Simulation summary

bare amorphous InGaZnO4 substrate, O atom (in C6H15O3Si; bonded to C and Si, and to Zn of the surface) of reacted Si(OEt)4 (split into C6H15O3Si (on O and Zn) and C2H5O (on Zn)), coverage 0.86 per nm² by r2SCAN+rVV10 (remark: one small patch, and a learned potential made the glass; other products may be lower) → O–C bond length 1.46 Å, O–Si bond length 1.65 Å, oxygen–zinc bond distance to the surface 2.10 Å, z coordinate relative to the highest non-hydrogen atom of the slab without adsorbate -1.4 Å